Simulation summary

Within r2SCAN-D4//ωB97X-D3(BJ), the gas-phase dissociation YCl2(NHtBu) → YCl(NHtBu) + Cl (remark: not checked against measurements) is found to have a bond dissociation energy at 0 K of 5.40 eV.
the gas-phase dissociation NbF5(PMe3) → NbF5 + PMe3 was studied in PBE0-D3(BJ)//ωB97X-D3(BJ) (remark: not checked against measurements), where its bond dissociation energy at 0 K equals 1.18 eV.
Within ωB97M-V//ωB97X-D3(BJ), the gas-phase dissociation LaCp2(SiH3) → LaCp(SiH3) + Cp (remark: not checked against measurements) is found to have a bond dissociation energy at 0 K of 4.55 eV.
the gas-phase dissociation TePhCl → TeCl + Ph was studied in PBE0-D3(BJ)//ωB97X-D3(BJ) (remark: not checked against measurements), where its bond dissociation energy at 0 K equals 2.67 eV.
Within ωB97M-V//ωB97X-D3(BJ), the gas-phase dissociation SeMe(NiPr2) → Se(NiPr2) + CH3 (remark: not checked against measurements) is found to have a bond dissociation energy at 0 K of 2.13 eV.
Within CCSD(T)//ωB97X-D3(BJ), the gas-phase dissociation SnMe2(NMe2) → SnMe2 + NMe2 (remark: not checked against measurements) is found to have a bond dissociation energy at 0 K of 1.62 eV.
Within B2GP-PLYP-D3(BJ)//ωB97X-D3(BJ), the removal of CF3 from gaseous Mn(CF3)(CO)5 to leave Mn(CO)5 (remark: not checked against measurements) is found to have a bond dissociation energy at 0 K of 1.94 eV.
the gas-phase dissociation SeMePh → SePh + CH3 was studied in r2SCAN-D4//ωB97X-D3(BJ) (remark: not checked against measurements), where its bond dissociation energy at 0 K equals 2.31 eV.
the gas-phase dissociation Cr(CO)5(CNMe) → Cr(CO)5 + CNMe (CNMe: methyl isocyanide) was studied in r2SCAN-D4//ωB97X-D3(BJ) (remark: not checked against measurements), where its bond dissociation energy at 0 K equals 2.07 eV.
Within CCSD(T)//ωB97X-D3(BJ), the gas-phase dissociation IrCp(NH3) → Ir(NH3) + Cp (remark: not checked against measurements) is found to have a bond dissociation energy at 0 K of 3.61 eV.
the gas-phase dissociation SeMe(NEt2) → Se(NEt2) + CH3 was studied in PBE0-D3(BJ)//ωB97X-D3(BJ) (remark: not checked against measurements), where its bond dissociation energy at 0 K equals 2.14 eV.
the gas-phase dissociation Y(allyl)3 → Y(allyl)2 + allyl was studied in PBE0-D3(BJ)//ωB97X-D3(BJ) (remark: not checked against measurements), where its bond dissociation energy at 0 K equals 3.02 eV.
Within r2SCAN-D4//ωB97X-D3(BJ), the gas-phase dissociation Fe(CO)3(py) → Fe(CO)3 + pyridine (py: pyridine) (remark: not checked against measurements) is found to have a bond dissociation energy at 0 K of 1.53 eV.
the removal of PH3 from gaseous GeF4(PH3) to leave GeF4 was studied in CCSD(T)//ωB97X-D3(BJ) (remark: not checked against measurements), where its bond dissociation energy at 0 K equals 0.00 eV.
the removal of N2 from gaseous Cr(CO)4(N2) to leave Cr(CO)4 was studied in B2GP-PLYP-D3(BJ)//ωB97X-D3(BJ) (remark: not checked against measurements), where its bond dissociation energy at 0 K equals 1.05 eV.
the gas-phase dissociation TiCp(OH)2 → Ti(OH)2 + Cp was studied in CCSD(T)//ωB97X-D3(BJ) (remark: not checked against measurements), where its bond dissociation energy at 0 K equals 4.23 eV.